Q: What does r2SCAN+U give for AgCu3F9 (P21)?
A: The magnetization M is 0.00 μB per atom.

Q: What does r2SCAN give for SrCuVSe3 (P21/m)?
A: The ρλ along the worst axis is 261 ×10⁻¹⁶ Ω m² and the spin polarization of the current is 100 %.

Q: What does r2SCAN give for SrMnGe3 (P63/mmc)?
A: The electronic density of states at the Fermi level N(E_F) is 0.28 per eV per atom.

Q: What does r2SCAN give for ScRuCuAl (Pmmm)?
A: The Al 3p orbital occupancy per atom is 2.4 and the occupied Al 3p band center relative to the Fermi level is -3.32 eV.